## BaLuCuS2Se (space group #63), lattice fixed to that of BaLaCuS2Se
SCAN0 results
calculated energy band gap: 3.0 eV